Simulation summary

Pb3SnSe4 (space group R-3m), biaxially strained by -2% in the (0001) plane
functional: DFT (PBEsol)
strain energy E_s: 5.314 meV/atom
average in-plane normal stress (+ tensile, − compressive): -1.549 GPa

CaAlSi (space group Cmcm)
functional: DFT (PBEsol)
bulk modulus B_0: 65 GPa

GeS2 (space group P3121), biaxially strained by -0.75% in the (0001) plane
functional: DFT (PBEsol)
min. optical phonon freq. at Γ (imag. as negative): 54.67 cm⁻¹

SrBi2O4 (space group C2/m), +2% strain along [001], no Poisson relaxation
functional: PET-MAD-S 1.6+D3(BJ) (machine-learned potential)
remark: without LO-TO splitting
maximum zone-center phonon frequency (no LO-TO splitting): 675 cm⁻¹